First-principles data

MS-B86bl predicts that NbC2 (P6/mmm) has a DOS near EF (about ±0.2 eV) of 0.439 states/eV per atom and a Fermi-surface average of vF of 8.264 10⁵ m/s. r2SCAN gives Mg2Hg2Zn3CuS8 (Pm) an average Cu-site bond length (4 nearest neighbors) of 2.326 angstrom. PBEsol predicts that HfYNO2 (No. 24) (external pressure of 10 GPa) has a me* of 0.53 m_e. PET-MAD-S 1.6 (machine-learned potential) predicts that Ta2GaC (tantalum gallium carbide) (No. 166) has a lowest ω_opt(Γ) (< 0 if imaginary) of 97.20 1/cm. r2SCAN predicts that Y2Mn3CoSi4 (P-4m2) has a DOS near EF (about ±0.2 eV) of 0.378 states/eV per atom, a near-EF spin polarization of -9.32 % and a highest spin magnetic moment among all atomic sites of 3.047 μ_B. HSE06 gives Fr2NaLiSe2 (francium sodium lithium selenide) (No. 115) (+3% [100] uniaxial strain) a computed minimum direct energy gap of 2.716 eV, a 50th-percentile optical transition energy of 6.438 eV, an E_strained − E_unstrained of 1.862 meV per atom and a uniaxial stress σ (positive in tension) of 0.652 GPa. HSE06 gives CsRbNaAs (cesium rubidium sodium arsenide) (No. 186) (external pressure of 1 GPa) a volume strain εV of -7.684 %. PBEsol gives D019 Mn3Ge (-0.75% [0001] uniaxial strain) a net spin moment of 1.09 Bohr magnetons per atom. Measurements on unstrained Mn3Ge (D0_22, I4/mmm) find a saturation moment per atom of 0.23 μB (298 K, composition Mn3.4Ge). r²SCAN+SOC predicts that AuSi4Sb2 (No. 12) ((001) in-plane biaxial strain of +1%) has a DOS near EF (about ±0.2 eV) of 0.319 states/eV per atom. PBEsol predicts that MgFe3O4 (magnesium iron oxide) (No. 221) (moments aligned in the same direction) has a DOS near EF (about ±0.2 eV) of 0.697 states/eV per atom, a near-EF spin polarization of -88.37 % and a highest spin magnetic moment among all atomic sites of 3.590 μ_B. r²SCAN-L gives Cd3MgSe3Te (No. 38) an orientationally averaged effective hole mass (harmonic average) of 0.298 m_e. SevenNet-0 (machine-learned potential) gives BaAl2SnO6 (barium aluminum tin oxide) (No. 123) a volume per atom of 11.2 Å^3/atom. r2SCAN gives Ti3GeSi5 (No. 107) a volume per atom of 14.5 Å^3/atom. r2SCAN predicts that MgMnRh2 (Fm-3m) (on the lattice of MgTaRh2) has a Debye characteristic temperature from elastic data of 357.9 K. r2SCAN predicts that IrCo3Ni intermetallic (No. 44) ((010) in-plane biaxial strain of +1%) has a computed bandgap of 0.00 eV. HSE06+D3 predicts that C5N4 (No. 161) ((11-20) in-plane biaxial strain of +1%) has a computed minimum direct energy gap of 7.700 eV, a 50th-percentile optical transition energy of 10.38 eV, an E_strained − E_unstrained of -0.138 meV per atom and an average in-plane stress (σxx + σyy)/2 (tensile > 0) of 0.234 GPa. PET-MAD-S 1.6 (machine-learned potential) predicts that Na5HCl4 (No. 139) has a c44 of 13.80 GPa, a Hill-averaged Poisson ratio of 0.239, an isotropic aggregate VP of 4.892 km s⁻¹, a S-wave velocity of the polycrystalline material of 2.865 km s⁻¹ and a Debye characteristic temperature from elastic data of 342.9 K. MACE-MPA-0 (machine-learned potential) predicts that CaCuOS (P63mc) has a lowest ω_opt(Γ) (< 0 if imaginary) of 64.33 1/cm. HSE06 gives AlB4N5 (No. 82) (+1.5% [001] uniaxial strain) an a-axis lattice constant of 5.901 angstrom, a lattice constant c of 3.835 angstrom, a ρ of 3.489 g/cm³, a mean nearest-neighbour distance of 1.593 angstrom, a distance from nitrogen to the closest atom in its first coordination shell of 1.562 angstrom and a longest N bond length in the first coordination shell of 1.619 angstrom. r²SCAN+D3(BJ) gives ordered WS1.5Se0.5 (No. 160) (R3m ordered phase, 15% dissimilar pairs) an energy per atom referenced to the R3m-ordered phase with 20% unlike pairs of 1.185 meV per atom. rVV10 gives C6HF2N3O6 (No. 5) (external pressure of 1.5 GPa) a volume per atom of 11.3 Å^3/atom. evGW0@r²SCAN gives ZnAu2GeSe4 (No. 31) a computed minimum direct energy gap of 1.352 eV. r²SCAN+D3(BJ) gives PtSnSSe3 (No. 6) a bulk modulus K of 41 GPa. HISS gives AlMgAsSe (No. 160) a computed minimum direct energy gap of 3.140 eV.